Q: What does r²SCAN give for Au5Sb (P4/mmm, tetragonal)?
A: The ε2 at 3 eV excluding the intraband (Drude) term is 12 and the ε2 at 5 eV excluding the intraband (Drude) term is 5.3.

Task: estimate the r²SCAN result for Al8Au4SrSi (I4/mmm, tetragonal).
Answer: ε2 at 3 eV excluding the intraband (Drude) term 16 and ε2 at 5 eV excluding the intraband (Drude) term 6.6

Task: estimate the r²SCAN result for GaMn3V4 (Pmmm, orthorhombic).
Answer: ε2 at 3 eV excluding the intraband (Drude) term 21 and ε2 at 5 eV excluding the intraband (Drude) term 8.7

Task: estimate the r²SCAN result for AgLa2O4 (I4/mmm, tetragonal).
Answer: ε2 at 0.5 eV excluding the intraband (Drude) term 0.00, ε2 at 0.75 eV excluding the intraband (Drude) term 0.00, ε2 at 1 eV excluding the intraband (Drude) term 0.00, ε2 at 1.25 eV excluding the intraband (Drude) term 0.06, ε2 at 1.5 eV excluding the intraband (Drude) term 0.07 and ε2 at 2 eV excluding the intraband (Drude) term 0.39

Q: What does r²SCAN give for GaIrSc (P-62m, hexagonal)?
A: The ε2 at 3 eV excluding the intraband (Drude) term is 16 and the ε2 at 5 eV excluding the intraband (Drude) term is 9.5.

Q: What does r²SCAN give for Pt3Rh3Zr2 (Pmmm, orthorhombic)?
A: The ε2 at 3 eV excluding the intraband (Drude) term is 30 and the ε2 at 5 eV excluding the intraband (Drude) term is 9.4.

Task: estimate the r²SCAN result for GaIr4Y2Ge3 (P-4m2, tetragonal).
Answer: ε2 at 3 eV excluding the intraband (Drude) term 11 and ε2 at 5 eV excluding the intraband (Drude) term 7.6

Q: What does r²SCAN give for ZnNi2Hf (P63/mmc, hexagonal)?
A: The ε2 at 3 eV excluding the intraband (Drude) term is 11 and the ε2 at 5 eV excluding the intraband (Drude) term is 8.0.

Q: What does r²SCAN give for AgPd6Mg2 (P42/mnm, tetragonal)?
A: The ε2 at 0.5 eV excluding the intraband (Drude) term is 64, the ε2 at 0.75 eV excluding the intraband (Drude) term is 71, the ε2 at 1 eV excluding the intraband (Drude) term is 43, the ε2 at 1.25 eV excluding the intraband (Drude) term is 31, the ε2 at 1.5 eV excluding the intraband (Drude) term is 25 and the ε2 at 2 eV excluding the intraband (Drude) term is 17.

Task: estimate the r²SCAN result for Sn4InPd15 (P4/mmm, tetragonal).
Answer: ε2 at 0.5 eV excluding the intraband (Drude) term 43, ε2 at 0.75 eV excluding the intraband (Drude) term 32, ε2 at 1 eV excluding the intraband (Drude) term 33, ε2 at 1.25 eV excluding the intraband (Drude) term 51, ε2 at 1.5 eV excluding the intraband (Drude) term 50 and ε2 at 2 eV excluding the intraband (Drude) term 31

Task: estimate the r²SCAN result for Zn3CuY2 (Pmm2, orthorhombic).
Answer: ε2 at 3 eV excluding the intraband (Drude) term 4.5 and ε2 at 5 eV excluding the intraband (Drude) term 8.6

Q: What does r²SCAN give for Sn2RhMg3 (Immm, orthorhombic)?
A: The ε2 at 3 eV excluding the intraband (Drude) term is 11 and the ε2 at 5 eV excluding the intraband (Drude) term is 6.8.

Task: estimate the r²SCAN+rVV10 result for Pt3K2CsP2 (R-3m, rhombohedral).
Answer: ε2 at 0.5 eV excluding the intraband (Drude) term 15, ε2 at 0.75 eV excluding the intraband (Drude) term 25, ε2 at 1 eV excluding the intraband (Drude) term 11, ε2 at 1.25 eV excluding the intraband (Drude) term 8.9, ε2 at 1.5 eV excluding the intraband (Drude) term 7.9 and ε2 at 2 eV excluding the intraband (Drude) term 7.2

Q: What does r²SCAN give for Ag2CaSbS4 (I-4m2, tetragonal)?
A: The ε2 at 3 eV excluding the intraband (Drude) term is 10 and the ε2 at 5 eV excluding the intraband (Drude) term is 6.7.

Task: estimate the r²SCAN result for NiYB4 (I4/mmm, tetragonal).
Answer: ε2 at 0.5 eV excluding the intraband (Drude) term 48, ε2 at 0.75 eV excluding the intraband (Drude) term 39, ε2 at 1 eV excluding the intraband (Drude) term 22, ε2 at 1.25 eV excluding the intraband (Drude) term 22, ε2 at 1.5 eV excluding the intraband (Drude) term 21 and ε2 at 2 eV excluding the intraband (Drude) term 17

Task: estimate the r²SCAN result for Sc4ZnSe3 (Cmmm, orthorhombic).
Answer: ε2 at 3 eV excluding the intraband (Drude) term 5.4 and ε2 at 5 eV excluding the intraband (Drude) term 6.6

Task: estimate the r²SCAN result for Pt2IrNi2 (R-3m, rhombohedral).
Answer: ε2 at 0.5 eV excluding the intraband (Drude) term 111, ε2 at 0.75 eV excluding the intraband (Drude) term 86, ε2 at 1 eV excluding the intraband (Drude) term 65, ε2 at 1.25 eV excluding the intraband (Drude) term 53, ε2 at 1.5 eV excluding the intraband (Drude) term 38 and ε2 at 2 eV excluding the intraband (Drude) term 21

Q: What does r²SCAN give for Ni4Co3V (I4/mmm, tetragonal)?
A: The ε2 at 3 eV excluding the intraband (Drude) term is 18 and the ε2 at 5 eV excluding the intraband (Drude) term is 4.9.

Task: estimate the r²SCAN+rVV10 result for Bi3Te4 (C2/m, monoclinic).
Answer: ε2 at 3 eV excluding the intraband (Drude) term 19 and ε2 at 5 eV excluding the intraband (Drude) term 5.2

Task: estimate the r²SCAN result for AlNi2Tm2 (Immm, orthorhombic).
Answer: ε2 at 3 eV excluding the intraband (Drude) term 12 and ε2 at 5 eV excluding the intraband (Drude) term 5.9

Task: estimate the r²SCAN result for Mg6Zn5 (C2/m).
Answer: ε2 at 3 eV excluding the intraband (Drude) term 7.3 and ε2 at 5 eV excluding the intraband (Drude) term 1.5

Q: What does r²SCAN give for Ca5In3 (P-62m)?
A: The ε2 at 0.5 eV excluding the intraband (Drude) term is 45, the ε2 at 0.75 eV excluding the intraband (Drude) term is 53, the ε2 at 1 eV excluding the intraband (Drude) term is 38, the ε2 at 1.25 eV excluding the intraband (Drude) term is 22, the ε2 at 1.5 eV excluding the intraband (Drude) term is 19 and the ε2 at 2 eV excluding the intraband (Drude) term is 9.3.

Q: What does r²SCAN give for Mg3In4Bi (C2/m)?
A: The ε2 at 0.5 eV excluding the intraband (Drude) term is 155, the ε2 at 0.75 eV excluding the intraband (Drude) term is 88, the ε2 at 1 eV excluding the intraband (Drude) term is 57, the ε2 at 1.25 eV excluding the intraband (Drude) term is 43, the ε2 at 1.5 eV excluding the intraband (Drude) term is 37 and the ε2 at 2 eV excluding the intraband (Drude) term is 19.

Q: What does r²SCAN give for La2Ni3AuGe4 (P-4m2)?
A: The ε2 at 3 eV excluding the intraband (Drude) term is 11 and the ε2 at 5 eV excluding the intraband (Drude) term is 9.5.